MgMoN2 in P63/mmc, -3% biaxial strain in the (10-10) plane by AM05 => strain energy Es 33.07 meV per atom, half-trace of the in-plane stress tensor (compression negative) -19.30 GPa
ordered Mg₀.₅Cd₀.₅O in R3̄m, No. 166 by DFT-HSE06 => calculated band gap 2.87 eV
ordered AuBr₀.₅I₀.₅ in P4₂cm, No. 101 by HSE06+D3(BJ) (remark: doubtful: it relaxed to a cell whose proportions differ from the given one's by over 8%) => bulk modulus K 19 GPa
SrCuRuGe₂ in I4̄m2, No. 119 by DFT-r2SCAN => e-ph resistivity at room temperature (I ∥ ab) 33.17 micro-ohm cm, phonon-limited resistivity along the c axis at room temperature 62.50 micro-ohm cm, electron-phonon mass enhancement parameter λ 0.505, electron mean free path λ (300 K) 3.915 nm
Sr4H3F5 in P-43m by EV93 => directionally averaged hole effective mass (harmonic mean) 5.564 mₑ
YTl₂BiS₄ in P2/m, No. 10 by HLE16 (remark: doubtful) => electron band mass 0.36 mₑ
PbCdSe2 in R3m by SCAN (remark: doubtful: it includes the strain energy of another functional's geometry) => enthalpy of formation -0.51 eV/atom
CaSiO2S in P4mm by DFT-HSE06 => calculated band gap 2.45 eV